Formula  System  Theory  Remark  BE(Zn 2p3/2) relative to E_vac of the surface prior to adsorption (single-line experimental calibration) [eV]
hydroxylated (0001) surface of wurtzite ZnO with 5.6 bridging OH groups per nm²  surface Zn atom (bonded to 5 O; 1.2 Å below the adsorbate-free surface's top heavy atom; one of 2 alike) beside the adsorbed product of the step O-H* + O-InMe2* → (O)2InMe* + CH4 (earlier: InMe3 binds at O-H and loses Me as CH4), surface concentration Γ = 0.92 nm⁻²  r2SCAN ΔSCF on r2SCAN+rVV10 geometries  its lab check passed, but had no case like this; the slab has an unscreened polarization field; the slab's own field lowers the top's lines by roughly 0.2 eV against the substrate's; its calibration, in a metal, may not carry over; the product may have lower forms  1023.94